With r2SCAN+rVV10, we obtain for a film of HfO2(011) [Pbca] on Ti(0001) [P6_3/mmc] (remark: an idealized interface; this method failed its lab check) an inverse interface capacitance 1/Ci (ions relaxed) of -1.5 m²/F and an added EOT (electronic + ionic response) of -0.5 Å.